Task: estimate the scalar-relativistic r²SCAN result for a free pair of neutral neon and zirconium atoms (lowest electronic state found, unrestricted calculation) (remark: spin-contaminated, so the true ground state's may differ).
Answer: net number of unpaired spins (1.1 Å apart) 0.00, net number of unpaired spins (1.2 Å apart) 0.00, net number of unpaired spins (1.3 Å apart) 0.00, net number of unpaired spins (1.4 Å apart) 0.00, net number of unpaired spins (1.5 Å apart) 0.00 and net number of unpaired spins (1.6 Å apart) 2

Task: estimate the PBEsol on r²SCAN+rVV10 geometries result for a SrMoO$_{3}$/t-KNbO$_{3}$ (P4mm)/SrMoO$_{3}$ (001) junction with SrO-terminated electrodes at zero bias (short circuit) (film: 17 cation layers, termination: NbO$_{2}$, electrodes: SrMoO$_{3}$ (cubic perovskite) strained to the film, model: abrupt single-domain) (remark: the same calculation in r2SCAN+rVV10 missed its lab check; sensitive to the k-mesh; carriers spilled into the film in r2SCAN+rVV10, so barriers and fields reflect a pinned band edge, not the interface; rough, as the potential in the film isn't linear; includes any change in the interface's bonding).
Answer: change in the electron barrier on polarization switching (pointing away from the electrode minus toward it) 0.01 eV

Task: estimate the HSE06 hybrid DFT result for interstitial hydrogen in a monoclinic HfO$_{2}$(001) stack between TaN(001) electrodes (7.5×10¹³ defects/cm² in monoclinic HfO$_{2}$, 8.6 Å from the electrode's outermost atomic layer at interface 1) (remark: one site in one model; another charge is nearly as low).
Answer: number of Bader electrons that the electrode gains from the defect 0.06, length of the H atom's shortest bond, to Hf 2.04 Å and Bader charge of the H atom -0.59 e

Q: What does PBEsol on HSE06 geometries give for a complex of a Si dopant on a Ga site and the Ga vacancy (Si$_{Ga}$–V$_{Ga}$) in wurtzite gallium nitride (charge -1, spin 1/2, about C1 symmetry, nucleus: Ga with 4 N at 1.92 to 1.96 Å, 1.92 Å from the atom with the most spin, the higher in isotropic coupling's size of 2 such) (remark: the isotropic part lacks core polarization)?
A: The isotropic ⁶⁹Ga hyperfine coupling a is -75.7 MHz and the axial ⁶⁹Ga hyperfine coupling b (A∥ = a + 2b) is 1.06 MHz.

Q: What does LAK with a full core hole on r²SCAN geometries give for an O atom (neighbours Zn at 1.83 Å (which has 3 O), Zn at 1.94 Å (4 O), In at 2.03 Å (5 O)) in a-InGaZnO$_{4}$ (low density, 4.75 g/cc) (pristine structure from quench run 2, 1 eV line broadening, absolute energy scale set by the measured peak of ZnO) (remark: such values missed their lab check; a learned potential made the glass)?
A: The onset of the O K-edge absorption (where the cross-section reaches 0.25 Mb) is 531.16 eV, the centroid of the O K-edge absorption (over 528 to 548 eV) is 538.44 eV, the peak energy of the O K-edge absorption (1st of 2 peaks) is 533.6 eV and the peak energy of the O K-edge absorption (2nd of 2 peaks) is 537.0 eV.

Task: estimate the PBE0-D3(BJ) result for the gas-phase reaction PF3 + NH3 → PF2(NH2) + HF.
Answer: magnitude of the transition state's imaginary frequency 587 cm-1, N-H distance in the transition state (breaking bond) 1.138 Å, P-F distance in the transition state (breaking bond) 2.129 Å, F-H distance in the transition state (forming bond) 1.312 Å and P-N distance in the transition state (forming bond) 1.835 Å

Q: What does transition-state theory on ωB97M-V//r²SCAN+rVV10 give for the reaction O-H* + Hf(OtBu)4 → O-Hf(OtBu)3* + tBuOH (Hf(OtBu)4 = tetrakis(tert-butoxo)hafnium) at a full inhibitor layer of butanethiol (bound by BuSH + OH* → C4H9S* + H2O; 3.3 per nm²) on amorphous HfO2 with 6.7 OH per nm² (1.19 nm² cell, gas at 10 Pa) (remark: not checked against measurements; a surface atom is drawn up, over an unknown barrier; an unconfirmed saddle; crowded by its periodic images; one patch of a glass that a learned potential made; with estimated vibrations)?
A: The Arrhenius activation energy of the reaction from the adsorbed state (250 °C) is 1.42 eV and the log10 of the rate constant of the reaction from the adsorbed state in s⁻¹ (250 °C) is -4.1.

Task: estimate the LAK with a full core hole on r²SCAN geometries result for an O atom (neighbours Ga at 1.87 Å (which has 4 O), Zn at 2.04 Å (4 O), In at 2.18 Å (5 O), Zn at 2.23 Å (5 O)) in amorphous In-Ga-Zn oxide (In:Ga:Zn = 1:1:4) (defect-free, quenched sample 3, 1 eV broadening, energy scale calibrated to ZnO's measured peak) (remark: such values missed their lab check; a learned potential made the glass).
Answer: onset of the O K-edge absorption (where the cross-section reaches 0.25 Mb) 532.24 eV, centroid of the O K-edge absorption (over 528 to 548 eV) 538.62 eV, peak energy of the O K-edge absorption (1st of 4 peaks) 534.4 eV, peak energy of the O K-edge absorption (2nd of 4 peaks) 536.2 eV, peak energy of the O K-edge absorption (3rd of 4 peaks) 541.5 eV and peak energy of the O K-edge absorption (4th of 4 peaks) 545.2 eV

Task: estimate the PBE0-D3(BJ)/SMD//B3LYP-D4 with no outer waters result for the aqueous conversion of [B(C2O4)(OH)(H2O)] (tetrahedral, singlet, ligand bound by 2 carboxyl O) to [B(C2HO4)(OH)2] (trigonal planar, singlet, ligand bound by 1 carboxyl O, protonated at carboxyl O) (balanced by liquid water; ligand, in any protonation state: oxalate) (remark: not checked against measurements).
Answer: standard Gibbs energy change at 25 °C 13.3 kJ/mol

Q: What does RPBE//rev-vdW-DF2 give for the reaction PhEt* + O* → cyclo[C(CH2CH2)CHCHCHCHCH]* + OH* on Ru(10-15) (PhEt: ethylbenzene) (remark: not checked against measurements)?
A: The reaction energy (each species adsorbed separately) is 0.04 eV.

Q: What does optB88-vdW//r²SCAN+rVV10 give for MoOF4 adsorbed on β-Si3N4(0001) with 6.0 OH and 6.0 NH per nm² (1.50 nm² cell) (remark: not checked against measurements; includes a surface proton's move; the slab has a lower form)?
A: The molecular adsorption energy (negative if bound) is -1.17 eV.

Task: estimate the r²SCAN + Landauer transport result for the bcc Mo(110) / 7.1 O atoms per nm² / bcc Mo(110) junction (listed from the bottom up, close-packed rows parallel) (remark: this method missed its lab check on sharp joins of pure metals; an idealized interface; a lower structure may exist).
Answer: specific resistance 0.956 fΩ m², mean electron reflection probability 52.5 % and Landauer conductance per area 0.5496 ×10¹⁵ S/m²

Task: estimate the binary-encounter-Bethe (BEB) theory on Hartree-Fock orbitals with an ωB97M-V threshold result for gaseous OsH2 (name: osmium dihydride) (remark: not checked against measurements; Hartree-Fock's electronic state may differ from DFT's).
Answer: peak total electron-impact ionization cross section 7.59 Å² and electron energy at the peak of the ionization cross section 65 eV

Task: estimate the ωB97M-V/SMD//B3LYP-D4 with 12 explicit outer waters plus a DLPNO-CCSD(T) correction found without them result for [Co(H$_{2}$O)$_{6}$]³⁺(aq) + C$_{2}$H$_{2}$N$_{3}$⁻(aq) ⇌ [Co(C$_{2}$H$_{3}$N$_{3}$)(OH)(H$_{2}$O)$_{4}$]²⁺(aq) + H$_{2}$O (ligand, in any protonation state: 1,2,4-triazole) (remark: the same calculation in ωB97M-V/SMD missed its lab check; the method's mean absolute error on like measurements is 2.3 log units).
Answer: log10 of the binding constant at 25 °C 14.9

Task: estimate the PBEsol ΔSCF on r²SCAN+rVV10 geometries result for a surface Co atom (bonded to 7 Si, and to Cl of the adsorbate; 0.5 Å below the adsorbate-free surface's top heavy atom) beside reacted SiH2Cl2 (split into ClH2Si (on Co and Si) and Cl (on Co and Si)) on clean CoSi$_{2}$(111) surface with Si–Co–Si trilayer termination (adsorbate coverage of 0.91 per nm²) (remark: its lab check passed, but had no case like this; its calibration, in a metal, may not carry over; other products may be lower).
Answer: core-level Co 2p3/2 binding energy (from the Fermi level, calibrated to one measured line) 778.31 eV

Task: estimate the DFT (PBEsol) result for an ordered alloy with Si on 1 of 8 Al sites in AlN (space group P63mc) (wurtzite structure, neutral Al7SiN8 cell of symmetry P3m1, in tension along [0001], other stresses relaxed).
Answer: true tensile stress (at 13.1% tensile strain) 31.1 GPa, true tensile stress (at 13.8% tensile strain) 30.9 GPa, true tensile stress (at 14.4% tensile strain) 30.2 GPa and true tensile stress (at 15% tensile strain) 28.8 GPa

Q: What does HSE06 on r²SCAN geometries give for a Zn atom (neighbours O at 1.90, 1.99, 2.02 and 2.31 Å; nearest metal Zn at 2.87 Å; 2.35 Å from the defect) at interstitial H (charge 0; as H on metal; nearest metals Zn at 1.7 Å, In at 2.2 Å, Zn at 2.4 Å, Zn at 2.6 Å and Zn at 3.2 Å) in a-InGaZnO (In:Ga:Zn = 1:1:2) (remark: a learned potential made the glass; the structure isn't a minimum in HSE06; the isotropic part lacks core polarization; this form is never the stable one in HSE06)?
A: The isotropic ⁶⁷Zn hyperfine coupling is -9.5 MHz, the principal ⁶⁷Zn hyperfine value (smallest in size) is -8.2 MHz, the principal ⁶⁷Zn hyperfine value (middle in size) is -9.7 MHz and the principal ⁶⁷Zn hyperfine value (largest in size) is -10.5 MHz.

Task: estimate the transition-state theory on HSE06-D3(BJ)//r²SCAN+rVV10 result for the reaction [C6H6N]* + MoCp2H2 → H* + [C6H6N]MoH(C5H5)2 (MoCp2H2 = bis(cyclopentadienyl)dihydridomolybdenum) at a full inhibitor layer of aniline (bound by aniline + OH* → C6H6N* + H2O; 4.5 per nm²), less one molecule per cell, on amorphous Al$_{2}$O$_{3}$ surface bearing 7.2 OH groups per nm² (A = 1.11 nm², P = 10 Pa) (remark: not checked against measurements; from a constrained structure, not a true saddle; one patch of a glass that a learned potential made; the slab has a lower form; with estimated vibrations).
Answer: Arrhenius activation energy of the reaction from the adsorbed state (250 °C) 3.12 eV, log10 of the rate constant of the reaction from the adsorbed state in s⁻¹ (250 °C) -17.8 and log10 of the reaction probability per collision (250 °C) -28.6

Q: What does PBEsol on r²SCAN+rVV10 geometries give for a free-standing (010) film of 10 cation layers cut from β (C2/m) Ga2O3 (indexed on a 12.2 × 3.0 × 5.8 Å cell, with 10 H2O taken up on each face per 69 Å² cell) (remark: not checked against measurements; some molecules are loosely bound and turn easily; sensitive to the arrangement of H)?
A: The magnitude of the difference between its faces' vacuum levels is 0.00 eV.

Q: What does ωB97M-V//ωB97X-D3(BJ) give for Nb(CH$_{3}$)$_{3}$Cl$_{2}$ + Si$_{2}$H$_{6}$ → NbH(CH$_{3}$)$_{3}$Cl + SiH$_{3}$SiH$_{2}$Cl (gas-phase ligand exchange) (remark: not checked against measurements)?
A: The activation enthalpy at 298 K (from separated reactants, singlet path) is 98.3 kJ/mol.

Q: What does B2GP-PLYP-D3(BJ)//ωB97X-D3(BJ) give for the W(OH) + O channel of gas-phase WO(OH) dissociation (remark: not checked against measurements; a ground state's spin is unsure)?
A: The bond dissociation energy at 0 K is 7.82 eV.

Task: estimate the optB86b-vdW on r²SCAN geometries result for interstitial W in Mo2N (space group I41/amd) (remark: not checked against measurements; the host's order may not be its lowest; the perfect host can distort, which makes this less sure; a lower, rearranged form of the interstitial may be missing; it pushes an atom of Mo off its site).
Answer: solution energy (against bulk W) 6.72 eV

Q: What does scalar-relativistic r²SCAN give for an isolated pair of neutral Ar and Cd atoms (lowest electronic state found, spin-unrestricted)?
A: The expectation value of S² (2.2 Å apart) is 0.00, the expectation value of S² (2.4 Å apart) is 0.00, the expectation value of S² (2.6 Å apart) is 0.00, the expectation value of S² (2.8 Å apart) is 0.00, the expectation value of S² (3 Å apart) is 0.00 and the expectation value of S² (3.25 Å apart) is 0.00.

Q: What does r²SCAN-D4//PBE0-D3(BJ) give for the gas-phase reaction SbBr3 + HF → SbFBr2 + HBr (remark: not checked against measurements)?
A: The reaction enthalpy at 298 K is 21.9 kJ/mol.

Task: estimate the ωB97X-D3(BJ) result for the transition state of the gas-phase ligand exchange Si(CH3)3(N(CH3)2) + Si2H6 → SiH(CH3)2(N(CH3)2) + CH3SiH2SiH3 (on the singlet potential energy surface).
Answer: Si-C distance (breaking bond) 2.22 Å, Si-C Mayer bond order (breaking bond) 0.49, Si-H distance (breaking bond) 1.62 Å, Si-H Mayer bond order (breaking bond) 0.45, Si-H distance (forming bond) 1.74 Å and Si-H Mayer bond order (forming bond) 0.38

Q: What does scalar-relativistic r²SCAN give for an isolated pair of neutral Na and Y atoms (lowest electronic state found)?
A: The highest occupied orbital energy (1.8 Å apart) is -3.19 eV, the highest occupied orbital energy (2 Å apart) is -3.22 eV, the highest occupied orbital energy (2.2 Å apart) is -3.12 eV, the highest occupied orbital energy (2.4 Å apart) is -2.95 eV, the highest occupied orbital energy (2.6 Å apart) is -2.79 eV and the highest occupied orbital energy (2.8 Å apart) is -2.64 eV.

Task: estimate the HSE06 on r²SCAN+rVV10 geometries result for the 180° DW on (11$\bar{2}$0) in wurtzite-type CuI (inversion domain boundary of armchair type, +3% equibiaxial strain ⊥ c) (remark: not checked against measurements; small changes of the gap are unreliable).
Answer: theoretical band gap (of a single domain, on the supercell's k-mesh) 2.6 eV, theoretical band gap (with the walls, on the supercell's k-mesh) 2.6 eV, valence band edge relative to a single domain's -0.04 eV and conduction band edge relative to a single domain's -0.06 eV

Task: estimate the r²SCAN on r²SCAN+rVV10 geometries result for a C atom (bonded to 2 H, C and Al; one of 3 alike) of intact adsorbed AlEt3 on silicon (100) surface (2×1) whose dimers each carry one hydrogen atom and one OH group, with all the groups on the same side of the row (adsorbate coverage of 0.85 per nm²).
Answer: Bader charge of C (ground state) -0.65 e, Bader charge of C (with the core hole, counting its charge) -1.32 e, adsorbate's gain of Bader electrons with the core hole (which overstates the charge transfer) 0.08 and range of the initial-state C 1s shifts over the like atoms (highest less lowest) 0.36 eV

Q: What does PBEsol + Boltzmann transport with a constant relaxation time give for costibite cobalt antimony sulfide (space group Pmn2$_{1}$) (r²SCAN geometry, a < b < c setting) (remark: the same calculation in r2SCAN missed its lab check on Hall coefficients for a constant mean free path; it has a gap, or nearly one, in some functional, so may be no metal; a component's sign depends on the scattering that is assumed)?
A: The ordinary weak-field Hall coefficient at 295 K (negative if electron-like) (field along a) is -19.0 ×10⁻¹⁰ m³/C, the ordinary weak-field Hall coefficient at 295 K (negative if electron-like) (field along b) is 21.6 ×10⁻¹⁰ m³/C, the ordinary weak-field Hall coefficient at 295 K (negative if electron-like) (field along c) is -10.1 ×10⁻¹⁰ m³/C and the ordinary weak-field Hall coefficient at 295 K (negative if electron-like) (averaged over directions) is -2.50 ×10⁻¹⁰ m³/C.

Q: What does r²SCAN+rVV10 give for the reaction [C6H5N]H* + RuO4 → [C6H5N]ORuO2(OH)* at a full inhibitor layer of aniline (bound by aniline → C6H6N* + ½ H2; 5.4 per nm²), less one molecule per cell, on clean copper (111) surface (1.48 nm² of surface per supercell) (remark: not checked against measurements)?
A: The transition-state energy (relative to the separated reactants) is 0.28 eV and the reaction energy (from the separated reactants to the adsorbed products) is -1.76 eV.

Task: estimate the HSE06 hybrid DFT result for wurtzite AlN with 2.08% Ca on the cation sublattice and 2.08% O on the anion sublattice (σ = 0, monodomain, single SQS configuration, Al$_{47}$CaN$_{47}$O) (remark: not checked against measurements).
Answer: elastic constant C11 392 GPa, elastic constant C12 141 GPa, elastic constant C13 111 GPa, elastic constant C33 363 GPa and elastic constant C44 118 GPa

Task: estimate the HSE06 on r²SCAN geometries result for a Zn atom (bonded to 5 O; 3.94 Å from the defect) at interstitial H (charge -1; as a hydroxyl; nearest metals Zn at 2.4 Å, Ga at 2.5 Å, Zn at 2.6 Å, Ga at 2.7 Å and Zn at 2.7 Å) in a-InGaZnO (In:Ga:Zn = 1:2:1) (remark: such values missed their lab check; a learned potential made the glass; it may ionize in a larger cell; metals trap two of the electrons, and in HSE06 such forms are almost never as stable as charge +1).
Answer: quadrupole coupling C_Q of ⁶⁷Zn 17.6 MHz